Simulation summary

Q: What does GGA-PBE give for CsCl-type FeCo?
A: The mean density of states in a window of roughly ±0.4 eV centred on EF is 0.657 states/eV per atom, the spin polarization near the Fermi level is -54.66 % and the maximum atom-resolved spin moment is 2.860 Bohr magnetons.
Experimentally, FeCo (Pm-3m) has an ordered moment of 3 μB (CuZn type, for Fe, ordered state).

Task: estimate the GGA-PBEsol result for a neutral vacancy on the molybdenum sublattice in C15 Mo2Zr (supercell of 24 atoms).
Answer: mean density of states in a window of roughly ±0.4 eV centred on EF 0.859 states/eV per atom

Task: estimate the WC result for TiZrN2 in R-3m.
Answer: mean density of states in a window of roughly ±0.4 eV centred on EF 0.388 states/eV per atom

Task: estimate the PW91 result for Bi substituting for Se (next to 2 Ta and 1 Zr) in a sheet of HfZrTaSe6 (1 in 18).
Answer: mean density of states in a window of roughly ±0.4 eV centred on EF 0.331 states/eV per atom

Q: What does GGA-PBE give for a neutral F interstitial in NbWTi2O8 in Cm (36-atom cell)?
A: The mean density of states in a window of roughly ±0.4 eV centred on EF is 0.122 states/eV per atom.

Task: estimate the GGA-PBE result for yttrium substituting for barium (next to 6 Al, 7 Ba, 2 Bi and 1 In) in BiAl10InBa10 in Pmm2 (5% Y doping).
Answer: mean density of states in a window of roughly ±0.4 eV centred on EF 0.510 states/eV per atom

Q: What does r²SCAN+rVV10 give for nickel substituting for silicon (next to 2 Mo, 5 Si and 3 W) in MoW2Si6 in C2/m (1 out of 30)?
A: The mean density of states in a window of roughly ±0.4 eV centred on EF is 0.258 states/eV per atom.

Task: estimate the PBE+D3(BJ) result for oxygen substituting for nitrogen (next to 1 Al and 3 Ga) in AlGa3N2P2 in P3m1 (1 out of 8).
Answer: mean density of states in a window of roughly ±0.4 eV centred on EF 0.073 states/eV per atom

Q: What does DFT-LDA give for a neutral vacancy on the strontium sublattice (11-fold site) in Sr2LiGe3 in Pnnm (supercell of 48 atoms)?
A: The mean density of states in a window of roughly ±0.4 eV centred on EF is 0.264 states/eV per atom.

Task: estimate the r²SCAN result for MoFePSb in Pm.
Answer: mean density of states in a window of roughly ±0.4 eV centred on EF 0.642 states/eV per atom, spin polarization near the Fermi level -10.63 % and maximum atom-resolved spin moment 1.931 Bohr magnetons

Task: estimate the GGA-PBEsol result for a neutral vacancy on the hafnium sublattice in TiNb2HfSi4 in R3m (supercell of 32 atoms).
Answer: mean density of states in a window of roughly ±0.4 eV centred on EF 0.598 states/eV per atom

Task: estimate the WC result for NiPdCoRuSi8 in Cm.
Answer: mean density of states in a window of roughly ±0.4 eV centred on EF 0.276 states/eV per atom

Q: What does r²SCAN give for Co4MoV3Si4 in P-43m (remark: doubtful)?
A: The mean density of states in a window of roughly ±0.4 eV centred on EF is 0.428 states/eV per atom.

Task: estimate the GGA-PBE result for Ru2LaAs2 in I4/mmm.
Answer: mean density of states in a window of roughly ±0.4 eV centred on EF 0.536 states/eV per atom

Q: What does GGA-PBEsol give for Ta3Nb3V2N8 in P3m1?
A: The mean density of states in a window of roughly ±0.4 eV centred on EF is 0.135 states/eV per atom.

Task: estimate the revPBE result for tetragonal tungsten disilicide.
Answer: mean density of states in a window of roughly ±0.4 eV centred on EF 0.134 states/eV per atom